Calculated properties

crystal & symmetry & system & method & remark & result \\
\hline
amorphous SiO$_2$ with 4.1 OH groups/nm² & - & N atom (in C2H6NSi; bonded to 2 C and Si; accepting an H bond from O) of the adsorbed product of the step O-SiH(NMe2)2* → O-SiH(NMeCH2)* + HNMe2 (earlier: SiH(NMe2)3 binds at O-H and loses NMe2 as HNMe2), adsorbate coverage of 0.69 per nm² & r2SCAN on r2SCAN+rVV10 geometries & one small patch, and a learned potential made the glass; the surface is metastable, as it has a lower form; the product may have lower forms & Bader charge of N (ground state) -1.41 e; Bader charge of N (with the core hole, counting its charge) -1.24 e; adsorbate's gain of Bader electrons with the core hole (which overstates the charge transfer) 0.15 \\
amorphous Si$_3$N$_4$ with NH$_2$ and NH surface densities of 4.3 and 4.3 nm⁻², respectively & - & surface N atom (bonded to H and 2 Si, and to Al of the adsorbate; donating an H bond to N; 1.0 Å below the adsorbate-free surface's top heavy atom) beside intact adsorbed AlCl3, adsorbate coverage of 0.86 per nm² & r2SCAN on r2SCAN+rVV10 geometries & one small patch, and a learned potential made the glass; the surface is metastable, as it has a lower form & Bader charge of N (ground state) -2.06 e; Bader charge of N (with the core hole, counting its charge) -1.66 e \\
amorphous InGaZnO4 with 6.9 OH per nm² & - & N atom (bonded to 2 H and N, and to Ga of the surface; donating 2 H bonds to O) of intact adsorbed N2H4, coverage 0.86 per nm² & r2SCAN on r2SCAN+rVV10 geometries & one small patch, and a learned potential made the glass; the surface is metastable, as it has a lower form & Bader charge of N (ground state) -0.90 e; Bader charge of N (with the core hole, counting its charge) -0.98 e; adsorbate's gain of Bader electrons with the core hole (which overstates the charge transfer) 0.27 \\
α-GaN & - & Sb on the Ga site, q = 0 & r2SCAN & - & Bader charge of N (mean over 3 atoms 2.1 Å from the defect's centre) -1.60 e; Bader charge of N (one atom 2.7 Å from the defect's centre) -1.63 e; Bader charge of Ga (mean over 9 atoms 3.2 Å from the defect's centre) 1.61 e; Bader charge of Ga (mean over 2 atoms 3.4 Å from the defect's centre) 1.62 e; Bader charge of Ga (one atom 4.9 Å from the defect's centre) 1.67 e; Bader charge of N (mean over 3 atoms 5.0 Å from the defect's centre) -1.62 e \\
Si(100)-(2×1), with one H on each dimer atom & - & N atom (in C3CoNO4; bonded to O and Co, and to Si of the surface) of reacted Co(CO)3(NO) (inserted into a surface Si-Si bond), coverage 0.85 per nm² & r2SCAN on r2SCAN+rVV10 geometries & other products may be lower; less sure, as electrons probably drifted into a level that the hole pulls down & Bader charge of N (with the core hole, counting its charge) -0.83 e; adsorbate's gain of Bader electrons with the core hole (which overstates the charge transfer) 0.34 \\
clean Ru(0001) surface & - & N atom (bonded to Ru of the surface) of reacted NF3 (split into N (on Ru) and 3 × F (on Ru)), adsorbate coverage of 0.99 per nm² & r2SCAN on r2SCAN+rVV10 geometries & other products may be lower & Bader charge of N (ground state) -0.47 e; Bader charge of N (with the core hole, counting its charge) -0.62 e; adsorbate's gain of Bader electrons with the core hole (which overstates the charge transfer) 1.14 \\
amorphous HfO$_2$ with 6.7 OH groups/nm² & - & N atom (bonded to C and N, and to Hf of the surface) of intact adsorbed 1,2,4-triazole, adsorbate coverage of 0.84 per nm² & r2SCAN on r2SCAN+rVV10 geometries & one small patch, and a learned potential made the glass & Bader charge of N (ground state) -0.79 e; Bader charge of N (with the core hole, counting its charge) -0.79 e; adsorbate's gain of Bader electrons with the core hole (which overstates the charge transfer) 0.16 \\
wurtzite AlN & P63mc & Ge on Al's site next to a vacancy of Al, charge -2 & r2SCAN & - & Bader charge of N (one atom 1.2 Å from the defect's centre) -2.02 e; Bader charge of N (one atom 2.1 Å from the defect's centre) -2.14 e; Bader charge of N (mean over 2 atoms 2.6 Å from the defect's centre) -2.34 e; Bader charge of Al (mean over 4 atoms 2.7 Å from the defect's centre) 2.41 e; Bader charge of N (mean over 2 atoms 3.0 Å from the defect's centre) -2.18 e; Bader charge of Al (mean over 2 atoms 3.4 Å from the defect's centre) 2.41 e \\